Ag₇AuGe₂Sb in Cm by HSE06 → energy of formation 0.08 eV/atom